{"compound": "TbBiV2W2O12", "space_group": "P21", "method": "r2SCAN+U", "shear modulus μ [GPa]": 86, "tensile modulus [GPa]": 220}
{"compound": "TiTc2Si", "space_group": "Fm-3m", "method": "r²SCAN", "shear modulus μ [GPa]": 93, "tensile modulus [GPa]": 248}
{"compound": "CdInPS", "space_group": "P3m1", "method": "r2SCAN, harmonic", "min ω_opt(Γ) (r2SCAN, < 0 if imaginary) [cm-1]": 48, "r2SCAN maximum zone-center phonon frequency without the nonanalytic correction [cm-1]": 317, "lowest phonon frequency at cell-doubling wave vectors from r2SCAN (negative values denote imaginary modes) [cm-1]": 39, "softest unstable phonon frequency calculated with the r2SCAN functional (negative, or 0 if there is none) [cm-1]": 0, "max. phonon freq. (r2SCAN) [cm-1]": 352, "⟨ω_ph⟩ (r2SCAN) [cm-1]": 188}
{"compound": "Ca4YAsS4", "space_group": "Immm", "system": "carriers: holes", "method": "HSE06 with spin-orbit coupling where it matters, at 300 K", "hole density-of-states effective mass (HSE06) [m_e]": 0.80}